Calculated properties

DFT (PBEsol) run on MgO, Au substitutional on Mg, q = -1 finished: distance from Au to O (the 6 nearest O) = 2.31 Å, stretching force constant between Au and O (the 6 nearest O) = 4.6 eV/Å²
DFT (PBEsol) run on beta-Ga2O3, Au substitutional on Ga, Ga_oct site, defect charge +2 finished: distance from Au to O (the nearest O) = 1.99 Å, stretching force constant between Au and O (the nearest O) = 15.3 eV/Å², distance from Au to O (the 2nd to 4th nearest O) = 2.00 Å, stretching force constant between Au and O (the 2nd to 4th nearest O) = 14.1 eV/Å², distance from Au to O (the 5th to 6th nearest O) = 2.02 Å, stretching force constant between Au and O (the 5th to 6th nearest O) = 12.1 eV/Å²
DFT (PBEsol) run on tetragonal rutile SnO2, Au substitutional on Sn, q = +1 finished: distance from Au to O (the 6 nearest O) = 2.01 Å, stretching force constant between Au and O (the 6 nearest O) = 12.1 eV/Å²